Task: estimate the AMSET without the carriers' screening of phonons (r2SCAN's bands fitted to HSE06's, with spin-orbit coupling) result for monoclinic CsGaP₂ (P2₁/c, monoclinic).
Answer: share of polar phonons in the pure crystal's scattering of holes at 900 K 84 %, ratio of the best axis's peak power factor with holes at 900 K by AMSET to the worst axis's at that doping 26.8, peak power factor with holes at 900 K by AMSET along the best axis 14.9 μW/(cm K²), conductivity with 10¹⁹ holes per cm³ at 900 K by AMSET 2 S/cm and mobility with 10¹⁹ holes per cm³ at 900 K by AMSET 1 cm²/(V s)

Task: estimate the AMSET without the carriers' screening of phonons (r2SCAN's bands fitted to HSE06's, with spin-orbit coupling) result for Pb2TeS (Pmn21) (temperature: 900, bands: hse06, carriers: holes, doping: 19).
Answer: share of polar phonons in the pure crystal's scattering of holes at 900 K 83 %, rate at which polar phonons scatter holes in the pure crystal at 900 K 217.6 per ps and Seebeck coefficient with 10¹⁹ holes per cm³ at 900 K by AMSET 206 μV/K